Calculated properties

Task: estimate the r2SCAN meta-GGA result for the (100) surface of HfTiO4 (Cmmm) (ending in O over HfTiO2).
Answer: mean tensile surface stress (τ11 + τ22)/2 1.5 N/m